PBEsol run on GaAl₂N₃ (space group I4̄m2, #119), -3% biaxial strain in the (001) plane, other dimensions held (remark: doubtful) finished: direction-averaged hole mass mh (harmonic mean) = 0.608 m_e
BEEF-vdW run on CdGa4P4Se (space group R3m) finished: direction-averaged hole mass mh (harmonic mean) = 0.230 m_e
OFR2 run on Mg₄Te₃O (space group P4̄3m, #215) finished: electron effective mass = 0.18 m_e
r2SCAN+rVV10 run on Nb₂FePtSn₂ (space group I4̄2d, #122), +3% biaxial strain in the (100) plane, other dimensions held finished: ΔE vs. the undeformed cell = 39.18 meV atom⁻¹, half-trace of the in-plane stress tensor (compression negative) = 10.40 GPa
LDA (VWN) run on ScAuCu (space group Cmcm, #63) finished: DOS near EF (about ±0.2 eV) = 0.533 states/eV per atom
PET-OMat-S (machine-learned potential) run on SrBi2S4 (space group Cmcm) finished: softest optical mode frequency at q = 0 (negative if unstable) = -45.52 1/cm
TM run on Y₂BiO₂ (space group I4/mmm, #139) finished: DOS near EF (about ±0.2 eV) = 0.122 states/eV per atom
TASK run on B7NAs6 (space group R3) finished: calculated Eg (direct) = 3.060 eV
PET-OMat-S (machine-learned potential) run on LiCd2GaSe4 (space group I-4) finished: average volume per atom = 26.7 Å³/atom
PET-OMat-S (machine-learned potential) run on MgZnPb2As4 (space group I-4) finished: bulk modulus B0 = 43 GPa
PET-OMat-S (machine-learned potential) run on Cd₂HgSeTe₂ (space group Cm, #8), +3.38% shear strain between [001] and [010] finished: ΔE vs. the undeformed cell = 2.444 meV atom⁻¹, τ_shear = 0.675 GPa
r²SCAN run on Gd₃ScO (space group Pm3̄m, #221), -1.2% biaxial strain in the (001) plane (remark: not the ground state) finished: average volume per atom = 24.1 Å³/atom